Calculated properties

r2SCAN with hybrid band edges predicts that the a-Mg0.5Si0.5O1.29N0.14/1L tungsten disulfide interface (remark: a learned potential made the glass; this method failed its lab check) has a conduction band offset (barrier for electrons) of 1.965 eV and a valence band offset (barrier for holes) of 2.645 eV. r2SCAN with hybrid band edges gives the a-Hf0.6Zr0.4O2/gallium arsenide interface (remark: a learned potential made the glass; this method failed its lab check) a conduction band offset (barrier for electrons) of 1.793 eV and a valence band offset (barrier for holes) of 2.772 eV. a dielectric-dependent hybrid + SOC gives the junction between Ba0.5Sr0.5Hf0.25Ti0.75O3 and sodium niobate, coherently strained to (001)-oriented NaNbO3 a hole barrier from Ba0.5Sr0.5Hf0.25Ti0.75O3 into NaNbO3 of 0.193 eV, a calculated band gap of Ba0.5Sr0.5Hf0.25Ti0.75O3 of 3.631 eV and a calculated band gap of NaNbO3 of 3.531 eV. HSE06 + SOC predicts that the junction between In0.75Ga0.25As0.8125Sb0.1875 and InAsSb (Sb fraction 0.0625), coherently strained to (110)-oriented GaSb has an electron barrier from In0.75Ga0.25As0.8125Sb0.1875 into InAs0.9375Sb0.0625 of -0.032 eV, a hole barrier from In0.75Ga0.25As0.8125Sb0.1875 into InAs0.9375Sb0.0625 of 0.149 eV, a calculated band gap of In0.75Ga0.25As0.8125Sb0.1875 of 0.093 eV and a calculated band gap of InAs0.9375Sb0.0625 of 0.209 eV. r2SCAN meta-GGA gives Ir3Sc in contact with a-HfO2 (remark: a learned potential made the glass; this method failed a lab check: effective work function on HfO₂) a metal gate effective work function of 4.144 eV. r2SCAN+rVV10 gives I4/mmm Ca4As2O(001) on P42/m PdS(001) a work of separation of 1.56 J/m2, a shortest film–substrate distance of 2.37 angstrom and a dipole-induced potential shift at the interface of -1.35 eV. r2SCAN meta-GGA predicts that CoPt3 in contact with 3C-SiC (100) has an interfacial energy per unit area (γ_int) of 0.51 J/m2. HSE06 + SOC gives the junction between SiGe (Ge fraction 0.15625) and germanium, coherently strained to (001)-oriented Si0.84375Ge0.15625 an electron barrier from Si0.84375Ge0.15625 into Ge of 0.363 eV, a hole barrier from Si0.84375Ge0.15625 into Ge of -0.887 eV, a calculated band gap of Si0.84375Ge0.15625 of 1.061 eV and a calculated band gap of Ge of 0.537 eV. r2SCAN meta-GGA gives the a-La2Sn2O7/4H-SiC interface (remark: a learned potential made the glass) a ρ (insulator) of 6.248 g/cm3 and an optical dielectric constant of the insulator of 4.006. r2SCAN with HSE06 band edges gives nickel antimonide in contact with gallium nitride (000-1) (remark: this method failed its lab check) a Schottky barrier to the conduction band of 1.20 eV and a Schottky barrier to the valence band of 1.95 eV. r2SCAN+rVV10 predicts that a NaCl-type terbium arsenide (100)/palmierite-type strontium orthovanadate (0001) junction has a shortest film–substrate distance of 2.26 angstrom and a dipole-induced potential shift at the interface of 2.71 eV. dielectric-dependent PBE0 predicts that the a-Ga0.9Al0.1O1.5/gallium nitride interface (remark: a learned potential made the glass) has a calculated Eg of the dielectric of 4.931 eV. r2SCAN+rVV10 with HSE06 band edges predicts that Fd-3m ScNi2(111) on P63mc BeO(11-20) (remark: this method failed a lab check: a barrier's change between two metals on one substrate) has a Schottky barrier to the conduction band of 4.30 eV and a Schottky barrier to the valence band of 5.30 eV. r2SCAN+rVV10 predicts that a cubic cobalt monosilicide (111)/hexagonal zinc oxide (10-10) junction (remark: this method failed a lab check: work of separation) has a work of separation of 2.34 J/m2. r2SCAN meta-GGA predicts that an a-SiO2/mostly crystalline HfO2 interface with a layer of Dy oxide at a coverage of 10.9×10¹⁴ cations/cm² (remark: a learned potential made the glass; this method failed its lab check) has a ΔVt of -0.648 V, a thickness increase of 3.798 angstrom and a ΔE per cation vs. crystalline oxide of 0.009 eV. r2SCAN+rVV10 with HSE06 band edges gives Im-3m Cs(111) on R-3c Fe2O3(0001) (remark: this method failed a lab check: a barrier's change between two metals on one substrate) a Schottky barrier to the conduction band of 1.15 eV and a Schottky barrier to the valence band of 2.29 eV. r2SCAN meta-GGA predicts that Zr3Si2 in contact with silicon (100), with C segregation has an interfacial energy per unit area (γ_int) of 0.70 J/m2. r2SCAN+rVV10 predicts that a titanium dioxide (101) (P42/mnm)/hexagonal ruthenium (0001) junction (remark: this method missed its lab check) has a film material's bulk k-value (static, out-of-plane) of 476 and a bulk-crystal electronic permittivity of the film material in the film's out-of-plane direction of 7.46. r2SCAN+rVV10 predicts that the 2D heterostructure WSi2N4/gallium selenide has a binding energy Eb of 16.10 meV/Å², an interlayer distance of 3.427 angstrom and an interface dipole (ID) of -0.109 eV. HSE06 hybrid DFT gives cubic gallium arsenide (110)/cubic germanium (110) (remark: this method missed its lab check) an electron barrier from Ge into GaAs of 0.04 eV. Experimentally, the interface of Ge with GaAs has a conduction band offset of 0.27 eV (GaAs's edge is the higher). r2SCAN with HSE06 band edges predicts that palladium diarsenide in contact with zinc selenide (001) (remark: this method failed its lab check) has a Schottky barrier to the conduction band of 1.60 eV and a Schottky barrier to the valence band of 0.69 eV. r2SCAN+rVV10 with HSE06 band edges predicts that W(110) on YAlO3(001) (orthorhombic perovskite structure) has a Schottky barrier to the conduction band of 3.20 eV. r2SCAN+rVV10 gives a γ-Ca2GeO4 (100)/Nowotny–Juza lithium zinc nitride (100) junction a work of separation of 1.26 J/m2, a shortest film–substrate distance of 1.84 angstrom and a dipole-induced potential shift at the interface of -2.50 eV. r2SCAN+rVV10 with HSE06 band edges gives B2 NdCd (110)/orthorhombic Na2PtO2 (001) (remark: this method failed a lab check: a barrier's change between two metals on one substrate; 4f levels left out) a Schottky barrier to the conduction band of 0.50 eV and a Schottky barrier to the valence band of 2.69 eV.